{"formula": "low-density a-InGaZnO4 model with ρ = 4.75 g·cm⁻³", "case": "O atom (neighbours Ga at 1.81 Å (which has 4 O), Zn at 1.86 Å (3 O), In at 2.44 Å (4 O); 3.69 Å from the defect) at an O vacancy holding one H (charge -1; as H on metal; the missing O was bonded to 2 In and 1 Ga; nearest metals Ga at 1.7 Å, In at 2.6 Å, Ga at 3.2 Å, Zn at 3.3 Å and In at 3.5 Å)", "xc": "r²SCAN", "remark": "not checked against measurements; a learned potential made the glass; it may ionize in a larger cell; metals trap two of the electrons, and in HSE06 such forms are almost never as stable as charge +1; without the cell's charged background, about 0.2 eV higher per unit of positive charge; with the core hole its sign may differ", "initial-state chemical shift of the O 1s binding energy from its mean in the defect-free film [eV]": -0.78, "ΔE_B(O 1s, initial state) with respect to the same site in the defect-free cell [eV]": -1.05}
{"formula": "Mo(NH2)2⁻ + NH2 channel of dissociative attachment to Mo(NH2)3 in the gas phase", "xc": "B2GP-PLYP-D3(BJ)//ωB97X-D3(BJ)", "remark": "not checked against measurements; spin-contaminated", "minimum energy thermochemically required for the reaction at 0 K [eV]": 3.20}
{"formula": "m-ZrO2(-111) with 4.5 bridging OH nm⁻², after Cl substitution of 3.0 OH nm⁻²", "case": "surface unit cell of 1.33 nm²", "xc": "r2SCAN+rVV10", "average Bader charge, before surface modification, on surface Zr atoms that receive 1 added Cl [e]": 2.68, "mean net atomic charge (Bader) after modification, surface Zr with 1 added Cl neighbors [e]": 2.65, "mean interatomic distance, prior to modification, along the Zr–O back bonds that stay intact, for surface Zr binding 1 added Cl [angstrom]": 2.173, "post-modification average Zr–O back-bond distance (unbroken bonds) at surface Zr sites with 1 added Cl [angstrom]": 2.156}
{"formula": "amorphous HfO2 with 6.7 OH per nm²", "case": "(cyclopentadienyl)tris(dimethylamido)hafnium adsorbed on a full inhibitor layer of iodoethane (bound by EtI → C2H5* + I*; 1.7 per nm²), 1.19 nm² cell", "xc": "HSE06-D3(BJ)//r2SCAN+rVV10", "remark": "not checked against measurements; one patch of a glass that a learned potential made", "energy change on adsorption of the intact molecule (negative if bound) [eV]": -1.17}
{"formula": "4H-carborundum", "case": "arsenic replacing silicon complexed with oxygen replacing carbon (As_Si–O_C), 4H polytype, charge +2, spin 1/2, on the hexagonal site of C and the quasi-cubic site of Si, about Cs symmetry, nucleus: O with 3 Si at 1.84 to 1.85 Å, part of the defect, 2.56 Å from the atom with the most spin", "xc": "HSE06", "p-orbital spin population in the atom's PAW sphere [electrons]": 0.067}
{"formula": "elementary step Rh(cyclo[CCHCHCHCH])(CH2CHCHCH2)(ads) → Rh(CH2CHCHCH2)(ads) + cyclo[CCHCHCHCH](ads) on the Rh(211) surface", "xc": "optB88-vdW//rev-vdW-DF2", "remark": "the same calculation in rev-vdW-DF2 missed its lab check; no saddle, and the path may rise further", "maximum energy along the proposed reaction path, relative to the adsorbed reactant [eV]": 0.52}
{"formula": "W(110) surface covered by half a monolayer of oxygen on triply coordinated sites in a (2×1) pattern", "case": "reaction Hf(NMe2)4 → C8H23HfN4* + H* (by C-H scission, on the surface's metal atoms; Hf(NMe2)4 = tetrakis(dimethylamido)hafnium), lateral cell area 1.13 nm², under 10 Pa of gas", "xc": "transition-state theory on optB88-vdW//r2SCAN+rVV10", "remark": "r2SCAN+rVV10 missed its lab check on sticking probabilities; the adsorbed molecule has a nearly broken bond; with estimated vibrations", "Arrhenius activation energy of the surface reaction starting from the adsorbed state at 250 °C [eV]": 0.53, "log10 of the rate constant from the adsorbed state in s⁻¹ at 250 °C": 8.0}
{"formula": "non-crystalline Ga-Zn oxide of metal composition Ga:Zn = 2:1", "case": "Ga atom (neighbours O at 1.81, 1.82, 1.84 and 1.87 Å; nearest metal Ga at 3.04 Å; 6.08 Å from the defect) at an O vacancy holding one H (charge 0; as H on metal; the missing O was bonded to 3 Ga; nearest metals Ga at 1.5 Å, Ga at 2.0 Å, Ga at 2.7 Å, Zn at 2.8 Å and Zn at 3.4 Å)", "xc": "r²SCAN", "remark": "a learned potential made the glass; this form is never the stable one in HSE06", "s-projected atomic spin population (PAW sphere) [electrons]": 0.004, "p-orbital spin population in the atom's PAW sphere [electrons]": 0.004, "d contribution to the atomic spin moment inside the PAW sphere [electrons]": 0.001}
{"formula": "oxygen vacancy in amorphous mixed Ga–Zn oxide, metal ratio Ga:Zn = 1:1", "case": "E_F at the CBM, referenced to ½O2", "xc": "HSE06", "remark": "a learned potential made the glass; not checked against measurements", "std. dev. over samples of E_f at the most stable site, charge +2 [eV]": 0.29, "std. dev. over samples of E_f at the most stable site, charge 0 [eV]": 0.10}
{"formula": "Al(iPr-amd)(C2H5)* on the mixed Al/Co termination of CoAl(110)", "case": "iPr-amd: N,N'-diisopropylacetamidinate", "xc": "RPBE//rev-vdW-DF2", "remark": "the same calculation in rev-vdW-DF2 missed its lab check", "formation energy referenced to solid Al and gas-phase CH4, NH3 and H2 [eV]": 8.92}
{"formula": "gaseous MoCp2H2", "case": "name: bis(cyclopentadienyl)dihydridomolybdenum", "xc": "r2SCAN-D4//ωB97X-D3(BJ)", "remark": "not checked against measurements; the ion is at best metastable", "adiabatic electron affinity E_ea [eV]": -0.41, "vertical detachment energy of the anion [eV]": 0.69}
{"formula": "bilayer of WSSe (S-W-Se from the bottom) on MoSSe (Se-Mo-S from the bottom) in AbA CbC stacking", "case": "sites labeled bottom to top, uppercase for anions and lowercase for cations, strained to the same lattice parameter", "xc": "rev-vdW-DF2 with spin-orbit coupling", "remark": "not checked against measurements", "theoretical energy gap [eV]": 0.93}
{"formula": "interstitial hydrogen in amorphous indium gallium oxide (In:Ga = 1:1)", "case": "180-atom cell, configuration 6", "xc": "HSE06 + transition-state theory with r2SCAN prefactors", "remark": "a learned potential made the glass; the activation energy is too high, to judge by measurements", "activation energy for defect diffusion (charge +1, 100–400 °C) [eV]": 1.44, "log10 of the Arrhenius prefactor of the diffusivity in cm²/s for charge +1 between 100 and 400 °C": -1.0}
{"formula": "MoF6 adsorbed on Mo/Si-terminated tetragonal MoSi2(110)", "xc": "rev-vdW-DF2", "adsorption zero-point energy difference, adsorbed minus free state [eV]": -0.04, "net charge of the adsorbed species by Bader analysis [e]": -1.57, "work function shift on adsorption at 1 adsorbate per 1.25 nm² [eV]": 1.07, "maximum harmonic vibrational wavenumber of the adsorbate [1/cm]": 671}
{"formula": "monoclinic HfO2(001) on amorphous SiO2", "case": "O atom (bonded to 1 Si at 1.61 Å and 1 Hf at 1.98 Å with an angle of 124°; 3.6 Å from the defect's centre; 0.1 Å into the amorphous SiO2 from the interface) at an O vacancy (charge -2; 1.8 Å into the monoclinic HfO2 from the interface) in a stack", "xc": "HSE06 ΔSCF", "remark": "atoms' shifts narrowly missed their lab check; one small model of the interface; includes this model's interface dipole", "E_B(O 1s) − mean E_B(O 1s, interior of defect-free monoclinic HfO2) [eV]": -0.44}
{"formula": "Al1 C1 Ti2", "sg": "#194", "case": "O bound to the Al vacancy, nearest neighbors of O: 3 Ti", "xc": "r²SCAN", "remark": "not checked against measurements", "vacancy trapping energy of interstitial oxygen neglecting zero-point energy (positive when trapping is favorable) [eV]": 0.55, "ZPE-corrected binding energy of interstitial oxygen to the vacancy (positive for attraction) [eV]": 0.55}
{"formula": "wurtzite AlN containing 33.3 at.% gadolinium relative to total cations", "case": "(0001) film, -3% epitaxial strain, one Al32Gd16N48 SQS supercell", "xc": "PBEsol", "remark": "the same calculation in r2SCAN+rVV10 missed its lab check", "ε_∞,⊥": 6.02, "electronic dielectric constant along [0001]": 6.05}
{"formula": "α-cristobalite SiO2(101) with 4.9 single silanols per nm²", "case": "etch step (*O)2SiF2 + PF5(g) → (*O)SiF3 + *OPF4 (PF5 breaking the Si-O back bond; once the site has reacted with 1 HF), 1.63 nm² cell", "xc": "RPBE//r2SCAN+rVV10", "remark": "not checked against measurements", "initial-state adsorption energy E_ad (negative for binding) [eV]": 0.20, "product energy minus the sum of the isolated reactant energies [eV]": 1.51, "E(product) − E(separated reactants) at the best site found [eV]": 1.35}
{"formula": "TiO2 (anatase, 8 f.u.) with La on 1 of the Ti sites and 1 Li in interstitial positions", "case": "lowest-energy arrangement identified, zero stress, space group P1, ideal anatase setting with a ≤ b, monodomain, clamped (constant-strain) response at 0 K", "xc": "PBEsol", "remark": "the same calculation in r2SCAN+rVV10 missed its lab check; the cell is polar, so this may be a frozen ferroelectric's response", "ΔD/(ε_0 ΔE) along b between E = ±1 MV/cm": 55.4, "electric-field-induced polarisation at 1 MV/cm along the stiffer of +b and −b [μC/cm²]": 4.33, "stored energy density U under an electric field of 1 MV/cm in the less polarizable sense along b [J/cm³]": 2.10, "b-axis polarization induced by a 1 MV/cm field of the softer polarity [μC/cm²]": 5.30, "stored energy density U under an electric field of 1 MV/cm in the more polarizable sense along b [J/cm³]": 2.72}
{"formula": "interstitial hydrogen in amorphous indium zinc oxide (In:Zn = 1:1)", "case": "162-atom model no. 4, E_F = E_CBM, chemical potential from ½H2", "xc": "DD-PBE0", "remark": "a learned potential made the glass; not checked against measurements", "E_form at the most stable site (q = -1, hydride only for q = -1) [eV]": 0.57}
{"formula": "thermal ALD of Al3Sc on Al/Sc-terminated Al3Sc(111) from ScCp2Cl, then Al(CH3CH(CH2)CH3)3", "case": "doses: 10 Pa for 2 s then 100 Pa for 10 s, with 5 s purges", "xc": "a mean-field microkinetic model on rev-vdW-DF2 (worse than guessing on published processes)", "remark": "this model missed its lab check; the model has no sink for the precursor's carbon, so any that stays limits growth; no growth of Al3Sc, with solid C favoured; that may be false, as this functional puts deposition too far uphill", "net growth per cycle (GPC) of Al at 400 °C [atoms/nm²]": 0.00, "net growth per cycle (GPC) of Sc at 400 °C [atoms/nm²]": 0.00}
{"formula": "otherwise H-terminated Si(110)", "case": "reaction Si2H6(g) → SiH3* + SiH3* (dissociative adsorption) at two top atoms that surface each other across a trough (bare Si and bare Si), surface cell area 1.25 nm²", "xc": "r2SCAN+rVV10", "ΔZPE‡ (transition state minus adsorbed state) [eV]": -0.02, "zero-point energy correction to the transition-state energy relative to the separated reactants [eV]": -0.02, "change in the pre-reaction adsorption energy on including ZPE [eV]": 0.01, "ΔZPE of reaction (separated reactants → product) [eV]": 0.08}
{"formula": "Ru(0001), with a quarter layer of O in hcp hollows (2×2)", "case": "surface O atom (bonded to 3 Ru, and to Ga of the adsorbate; level with the adsorbate-free surface's top heavy atom) beside intact adsorbed GaEt3, coverage 0.99 per nm²", "xc": "PBEsol ΔSCF on r2SCAN+rVV10 geometries", "remark": "its lab check passed, but had no case like this; at best metastable, as a reacted form is lower", "O 1s core-electron binding energy (CEBE) from E_F on a scale anchored to one measured line [eV]": 530.85}
{"formula": "hydroxyl-covered (0001) face of alpha-Al2O3 bearing 15.3 bridged OH groups per square nanometre", "case": "C atom (in a molecule with no bond to the surface; bonded to H and 2 C) of intact adsorbed acetylacetone (enol), surface coverage 0.73 nm⁻²", "xc": "HSE06 ΔSCF on r2SCAN+rVV10 geometries", "C 1s binding energy (referenced to the vacuum level of the adsorbate-free surface, calibrated to one measured line) [eV]": 289.38}
{"formula": "ion-pair production in the gas phase (e + AlCl(AsH3) → AsH3⁺ + AlCl⁻ + e)", "xc": "B2GP-PLYP-D3(BJ)//ωB97X-D3(BJ)", "remark": "not checked against measurements", "minimum energy thermochemically required for the reaction at 0 K [eV]": 9.67}
{"formula": "the gas-phase dissociative ionization e⁻ + AlCl2(hfac) → AlCl2 + hfac⁺ (rearranged) + 2 e⁻", "case": "hfac: hexafluoroacetylacetonato", "xc": "r2SCAN-D4//ωB97X-D3(BJ)", "remark": "not checked against measurements", "minimum energy thermochemically required for the reaction at 0 K [eV]": 15.86}
{"formula": "a-Ta2O5 (4.7 OH/nm²)", "case": "reaction O-H* + HfCl4 → O-HfCl3* + HCl at a full inhibitor layer of (dimethylamino)trimethylsilane (bound by SiMe3(NMe2) + H* → SiC3H9* + C2H7N; 3.9 per nm²), lateral cell area 1.27 nm², under 10 Pa of gas", "xc": "transition-state theory on HSE06-D3(BJ)//r2SCAN+rVV10", "remark": "not checked against measurements; a higher saddle may lie on the way; an unconfirmed saddle; one patch of a glass that a learned potential made; the slab has a lower form; with estimated vibrations", "log10 of the site-normalized net reaction rate in s⁻¹ at 150 °C, with competing channels neglected": -29.1, "log10 of the site-normalized net reaction rate in s⁻¹ at 250 °C, with competing channels neglected": -23.6, "log10 of the site-normalized net reaction rate in s⁻¹ at 350 °C, with competing channels neglected": -19.9}
{"formula": "one Ta atom on free-standing monolayer 1H-MoS2 with O in place of both S atoms of one column", "case": "where it lands", "xc": "r2SCAN+rVV10", "QTAIM charge of Ta [e]": 1.45, "Hirshfeld spin population of Ta, N↑ − N↓ [Bohr magnetons]": 0.61, "net spin magnetization [Bohr magnetons]": 1, "d_min(Ta–O) [angstrom]": 1.84, "d_min(Ta–S) [angstrom]": 2.40, "d_min(Ta–Mo) [angstrom]": 2.52}
{"formula": "Nb3 Se4", "sg": "#176", "case": "relaxed using the r2SCAN functional", "xc": "r2SCAN with spin–orbit coupling", "ρ₀λ product along a (constant mean free path approximation) [×10⁻¹⁶ Ω m²]": 313, "product of bulk resistivity and electron mean free path for current along c, with constant mean free path [×10⁻¹⁶ Ω m²]": 17.7, "resistivity-mean free path product ρλ in the constant-λ approximation (from the orientationally averaged conductivity) [×10⁻¹⁶ Ω m²]": 47.7}
{"formula": "NbP2", "sg": "C2/m", "xc": "r2SCAN+rVV10//rev-vdW-DF2", "remark": "not checked against measurements", "harmonic Gibbs free energy of formation at 200 °C from solid Nb and black phosphorus [eV per atom]": -0.760, "harmonic Gibbs free energy of formation at 300 °C from solid Nb and black phosphorus [eV per atom]": -0.753, "harmonic Gibbs free energy of formation at 400 °C from solid Nb and black phosphorus [eV per atom]": -0.746}
{"formula": "inward diffusion of N at the Pt(111) surface", "case": "the most weakly bound atom of an adsorbed layer of 4.2 N atoms/nm² (2 per cell), with the others left on the surface, from its most stable site on the surface to that up to 2.15 Å deep", "xc": "rev-vdW-DF2 + harmonic transition-state theory", "remark": "not checked against measurements; metastable, as a structure with two adatoms bonded lies lower", "log₁₀[k(200 °C)/s⁻¹]": 3.4, "log₁₀[k(300 °C)/s⁻¹]": 5.0, "log₁₀[k(400 °C)/s⁻¹]": 6.2}
{"formula": "tantalum-doped 2H-WSe2 (P63/mmc) at a doping level of 5.0×10²⁰ atoms/cm³ (3.12% W-site substitution)", "case": "bulk layered material, ordered neutral dopants, lattice constants fixed at pristine r2SCAN+rVV10 values, SOC neglected", "xc": "TASK on r2SCAN+rVV10 geometries", "remark": "not checked against measurements", "host-core-aligned shift of the valence band maximum (VBM) with doping [eV]": 0.065, "Bloch spectral weight of the VB edge [%]": 96, "tantalum character of the valence band edge [%]": 3.3, "shift of the conduction band minimum on doping, referenced to the host atomic cores [eV]": 0.025, "spectral weight retained by the conduction band edge [%]": 98, "atom-projected weight of Ta at the conduction band edge E_C [%]": 0.6}